Computed values

Formula  Symmetry  Functional  Result
Ba3TiSn2O9  P-3m1  r2SCAN  effective mass of holes in the a–b plane 1.9 m₀; hole effective mass along [001] 1.9 m₀
Li2SrNiH8  P-3m1  r2SCAN  effective mass of holes in the a–b plane 0.50 m₀; hole effective mass along [001] 0.99 m₀
thallium cerium scandium telluride (Tl2CeScTe4)  No. 10  r²SCAN+rVV10  valence-band hole effective mass at an angle of 2° to the reciprocal axis c* 1.3 m₀; effective hole mass along a direction 2° from the a axis 2.2 m₀; b-axis hole mass m_h,b 2.3 m₀
rubidium gold bromide (RbAuBr2)  No. 166  r²SCAN+rVV10  effective mass of holes in the a–b plane 7.3 m₀; hole effective mass along [001] 1.2 m₀
cesium tin sulfide (Cs2SnS3)  No. 12  r²SCAN+rVV10  b-axis hole mass m_h,b 1.2 m₀; hole effective mass at 9 degrees from the crystallographic c direction 4.5 m₀; hole effective mass at 9° from the normal to the bc plane 7.1 m₀
barium gallium iridium oxide (Ba4GaIr2O10)  No. 36  r2SCAN  hole mass along the a-axis 1.9 m₀; hole effective mass along [001] 5.5 m₀; b-axis hole mass m_h,b 5.9 m₀
alpha-copper(II) pyrovanadate  -  r2SCAN  hole effective mass along [001] 5.7 m₀; b-axis hole mass m_h,b 7.8 m₀; hole mass along the a-axis 13 m₀
yttrium copper selenide (YCuSe2)  No. 156  r2SCAN  effective mass of holes in the a–b plane 0.48 m₀; hole effective mass along [001] 1.0 m₀
rhenium technetium sulfide (ReTcS4)  No. 2  r²SCAN+rVV10  hole effective mass at 15 degrees from the crystallographic c direction 0.89 m₀; effective hole mass at 19 degrees from the direction perpendicular to the a–c plane 1.3 m₀; effective hole mass along a direction 15° from the a axis 1.8 m₀
silver manganese protactinium oxide (AgMn2PaO6)  No. 146  r²SCAN+U  effective mass of holes in the a–b plane 0.80 m₀; hole effective mass along [001] 1.1 m₀
Sc2S3 (scandium sesquisulfide)  No. 167  r2SCAN  effective mass of holes in the a–b plane 0.90 m₀; hole effective mass along [001] 0.51 m₀
K3Tb2SbTe6  No. 12  r²SCAN+rVV10  effective hole mass along a direction 2° from the a axis 0.84 m₀; b-axis hole mass m_h,b 0.93 m₀; valence-band hole effective mass at an angle of 2° to the reciprocal axis c* 11 m₀
C5H9CuNO5  P-1  r²SCAN+rVV10  hole mass along the a-axis 29 m₀
cesium strontium iodide (Cs2SrI4)  No. 12  r²SCAN+rVV10  [10−1] hole mass 0.51 m₀; b-axis hole mass m_h,b 1.9 m₀; hole mass 22° off [101] 3.0 m₀
C10H9N3O2  No. 2  r²SCAN+rVV10  effective hole mass along a direction 14° from the a axis 2.6 m₀; hole mass 9° off [1−11] 4.9 m₀; effective hole mass at 20 degrees from the direction perpendicular to the a–c plane 10 m₀
CrV3Sb2(PO4)6  No. 1  r²SCAN+U  hole mass 5° off [1−11] 6.4 m₀; hole mass 5° off [11−1] 27 m₀